First-principles data

r²SCAN gives B2 AgMg [Pm-3m] a shear elastic modulus of 32 GPa and a Young's modulus of 83 GPa. In the lab, AgTmTe2 (trigonal, CuScS2 type, P3m1) shows a density of 7.93 g/cm³ (X-ray). r2SCAN+rVV10 predicts that trigonal AgTmTe2 [P-3m1] has a theoretical density of 7.99 g/cc and a formation energy with respect to competing phases of 5 meV per atom.